Task: estimate the r2SCAN result for Ta4Nb3Ni6 [R-3m].
Answer: ΔH_f -0.25 eV atom⁻¹

Q: What does r2SCAN give for Sc8P3Te4S [R-3m]?
A: The ΔH_f is -1.62 eV atom⁻¹.

Q: What does r2SCAN give for VPdPt6 [P4/mmm]?
A: The ΔH_f is -0.32 eV atom⁻¹.

Q: What does r²SCAN+rVV10 give for Ba3ScP3 [Pnma]?
A: The ΔH_f is -1.39 eV atom⁻¹.

Task: estimate the r²SCAN+rVV10 result for La5C2I9 [P-1].
Answer: ΔH_f -1.54 eV atom⁻¹

Q: What does r2SCAN give for BaRh2Ga2 [Fddd]?
A: The ΔH_f is -0.75 eV atom⁻¹.

Task: estimate the r²SCAN+rVV10 result for C4H16ClI5N8S4 [P2_1/c].
Answer: ΔH_f -0.27 eV atom⁻¹

Q: What does r2SCAN give for Ba8Zr3Sb4O24 [I4/mmm]?
A: The ΔH_f is -2.86 eV atom⁻¹.

Task: estimate the r2SCAN result for ScMnPt2 [I4/mmm].
Answer: ΔH_f -1.01 eV atom⁻¹

Task: estimate the r2SCAN result for Fe2Ga [P-62m].
Answer: ΔH_f -0.05 eV atom⁻¹

Task: estimate the r2SCAN result for Sc4SnBiN [Cmcm].
Answer: ΔH_f -1.13 eV atom⁻¹

Q: What does r2SCAN give for Y2ReO5 [I4/m]?
A: The ΔH_f is -3.07 eV atom⁻¹.